Calculated properties

When HfTi2Nb3N6 [C2/m] (-1% uniaxial strain along [001]) is calculated with SevenNet-0 (machine-learned potential), the cell volume per atom is 10.7 A^3/atom.

When Mg6CdZnO8 [P2/m, No. 10] ((010) plane strained biaxially by +1.5%, remaining dimensions unchanged) is calculated with HSE06@PBE, the calculated band gap is 4.20 eV.